Formula	Symmetry	Functional	C$_{abs}$/V of a small sphere in water (400–700 nm) [μm²/μm³]	C$_{abs}$/V of a small sphere in water (700–1350 nm) [μm²/μm³]
NiRh$_2$Al$_3$	P4/mmm, #123	DFT-r2SCAN	21	6.6